First-principles data

HSE06 gives BaGdCuTe2Se [Cmcm] a calculated energy band gap of 1.23 eV. r2SCAN predicts that SrPd2As2 [I4/mmm] has a free-carrier plasma frequency of 4.52 eV, a root-mean-square Fermi velocity of 7.33 ×10⁵ m/s, a ρ0λ product of 19.2 ×10⁻¹⁶ Ω m², a smallest principal plasma frequency of 2.93 eV, a largest intraband plasma frequency of 5.13 eV and a resistivity scaling figure of merit ρλ for the best axis of 14.8 ×10⁻¹⁶ Ω m². r2SCAN gives FePd2Au [P4/mmm] an E_form of -0.16 eV/atom. r2SCAN+U predicts that KTiF4 [Pnma] has a second-order elastic constant C11 of 49.5 GPa, a second-order elastic constant C12 of 23.2 GPa, a second-order elastic constant C13 of 21.4 GPa, a second-order elastic constant C22 of 105 GPa, a second-order elastic constant C23 of -3.4 GPa and a second-order elastic constant C33 of 91.8 GPa. r2SCAN gives Hf2CuZn3 [Fmmm] a mean atoms-in-molecules (AIM) charge on Hf of 1.41 e, a mean atoms-in-molecules (AIM) charge on Cu of -0.83 e and a mean atoms-in-molecules (AIM) charge on Zn of -0.66 e. r2SCAN predicts that ScCu6Si2 [P4/mmm] has a bulk modulus B of 140 GPa. r2SCAN gives Ca2Pd6BAs [Pmmn] an As 4p electron count per atom (filled states) of 3.9 and an EF-referenced center of mass of the occupied As 4p partial DOS of -3.90 eV. r2SCAN predicts that WPdPt [Imm2] has a shear modulus G of 133 GPa, a Young modulus of 346 GPa, a negative ratio of transverse to axial strain of 0.30, a calculated density of 17.9 g/cc, a bulk modulus B of 289 GPa and a Ranganathan–Ostoja-Starzewski anisotropy index of 0.64.